Calculated properties

Calculations on an O atom (bonded to 3 Ga; 3.54 Å from the defect) at interstitial H (charge -1; as a hydroxyl; nearest metals Ga at 2.4 Å, Zn at 2.7 Å, In at 2.7 Å, In at 2.9 Å and Ga at 2.9 Å) in amorphous InGaZnO4 of low density (4.75 g/cm³) with LAK on r²SCAN geometries (remark: such values missed their lab check; a learned potential made the glass; it may ionize in a larger cell; metals trap two of the electrons, and in HSE06 such forms are almost never as stable as charge +1) yield a quadrupole coupling C_Q of ¹⁷O of 5.12 MHz.